{"formula": "ordered Sn₀.₂Si₀.₈C", "sg": "#8", "xc": "PET-OMAD-S (machine-learned potential)", "vt (polycrystal) [km/s]": 5.804, "ΘD (elastic) [K]": 850.1}
{"formula": "Pd2Pt2GeSi3", "sg": "Pm", "xc": "PET-MAD-S 1.6 (machine-learned potential)", "vt (polycrystal) [km/s]": 2.570, "ΘD (elastic) [K]": 345.0}
{"formula": "In4 N3 P1", "sg": "#215", "xc": "r²SCAN", "vt (polycrystal) [km/s]": 2.688, "ΘD (elastic) [K]": 343.3}
{"formula": "Mn2CoZnF8", "sg": "P2/m", "xc": "SevenNet-0 (machine-learned potential)", "vt (polycrystal) [km/s]": 2.566, "ΘD (elastic) [K]": 365.6}
{"formula": "Si8Ge3C5", "sg": "I-4m2", "xc": "MACE-MPA-0 (machine-learned potential)", "vt (polycrystal) [km/s]": 3.769, "ΘD (elastic) [K]": 522.5}
{"formula": "ordered Mg₀.₅Zn₀.₅Cl₂", "sg": "#7", "xc": "SevenNet-l3i5 (machine-learned potential)", "vt (polycrystal) [km/s]": 1.347, "ΘD (elastic) [K]": 140.1}
{"formula": "Al4 Ir1 Ni1 Pt1 Ru1", "sg": "#47", "xc": "r²SCAN", "vt (polycrystal) [km/s]": 3.115, "ΘD (elastic) [K]": 439.0}
{"formula": "ordered NiGe₀.₅Si₀.₅", "sg": "#25", "xc": "PBEsol", "vt (polycrystal) [km/s]": 2.444, "ΘD (elastic) [K]": 358.1}
{"formula": "Co1 In2 Na3 O6", "sg": "#12", "xc": "PBEsol", "vt (polycrystal) [km/s]": 3.364, "ΘD (elastic) [K]": 494.1}
{"formula": "Al3 Ga5 In2 N10", "sg": "#6", "xc": "MACE-MPA-0+D3(BJ) (machine-learned potential)", "vt (polycrystal) [km/s]": 4.247, "ΘD (elastic) [K]": 658.9}
{"formula": "Al1 Ga4 In2 O12 Sc1", "sg": "#1", "xc": "SevenNet-0 (machine-learned potential)", "vt (polycrystal) [km/s]": 3.284, "ΘD (elastic) [K]": 478.7}
{"formula": "Br3 F1 Na4", "sg": "#221", "xc": "vdW-DF-cx", "vt (polycrystal) [km/s]": 2.194, "ΘD (elastic) [K]": 249.6}
{"formula": "ordered HgTe₀.₂₅S₀.₇₅", "sg": "#215", "xc": "r²SCAN", "vt (polycrystal) [km/s]": 1.283, "ΘD (elastic) [K]": 141.8}
{"formula": "Al2 As3 Ga2 P1", "sg": "#42", "xc": "SevenNet-l3i5 (machine-learned potential)", "vt (polycrystal) [km/s]": 2.803, "ΘD (elastic) [K]": 328.1}
{"formula": "Al4 In1 N6 Sc1", "sg": "#12", "xc": "PET-MAD-S 1.6 (machine-learned potential)", "vt (polycrystal) [km/s]": 5.672, "ΘD (elastic) [K]": 881.0}
{"formula": "Al3InP4", "sg": "P-43m", "xc": "PBE+D4", "vt (polycrystal) [km/s]": 3.695, "ΘD (elastic) [K]": 441.5}